First-principles data

Na3PuO4 (space group Fmmm, no. 69), (001) biaxial strain, ε_∥ = +3.6%, ε_⊥ = 0 / SOGGA / total magnetic moment per atom 0.38 μB per atom
MnNi4Au (space group P-1, no. 2), at the lattice parameters of MnPd4Au / HSE06 / total magnetic moment per atom 0.56 μB per atom
TiMoHfO9 (space group P4mm, no. 99) / r2SCAN+rVV10 / total magnetic moment per atom 0.33 μB per atom
SmSF (space group R-3m, no. 166) / SOGGA / total magnetic moment per atom 1.67 μB per atom
Mn3STe2 (space group Imm2, no. 44) / PBEsol (remark: not the ground state) / total magnetic moment per atom 2.39 μB per atom
copper molybdate (space group C2/c, no. 15) / HISS / total magnetic moment per atom 0.17 μB per atom
KGdTe2 (space group R-3m, no. 166), +1.5% strain along [1-100], no Poisson relaxation / r2SCAN / total magnetic moment per atom 1.75 μB per atom
Co2MnNi6 (space group C2/m, no. 12) / HSE06 / total magnetic moment per atom 1.42 μB per atom
FeAl (space group Pm-3m), +4.5% shear strain between [001] and [110] / PBEsol / total magnetic moment per atom 0.34 μB per atom
FePd3Pt5 (space group Imm2, no. 44), ferromagnetic / optB86b-vdW / total magnetic moment per atom 0.56 μB per atom
BaRuNi3O8 (space group R-3m) / SOGGA11 / total magnetic moment per atom 0.30 μB per atom
NpSn3 (space group P4/mmm, no. 123), (100) biaxial strain, ε_∥ = +1.5%, ε_⊥ = 0 / HISS / total magnetic moment per atom 0.00 μB per atom
Rb2CoF4 (space group I4/mmm, no. 139), +2% strain along [110], no Poisson relaxation / r2SCAN / total magnetic moment per atom 0.43 μB per atom
VSnPtSe6 (space group Cm, no. 8), ferromagnetic (010) planes stacked antiferromagnetically / HSE06+D3(BJ) / total magnetic moment per atom 0.00 μB per atom
manganese silicon telluride (space group P-31c, no. 163) / PBEsol (remark: not the ground state) / total magnetic moment per atom 1.15 μB per atom
PuAsTe (space group P4/nmm, no. 129) / r2SCAN-L / total magnetic moment per atom 1.56 μB per atom